DFT results

orthorhombic Sr2BiPO6 [Cmc2_1], cell parameters taken from Ca2BiPO6 by r2SCAN meta-GGA -> mh* (harmonic average over directions) 6.049 m₀
BaPdSiGe2 [I4mm], +1.5% biaxial strain in the (001) plane by WC -> theoretical bandgap energy 0.00 eV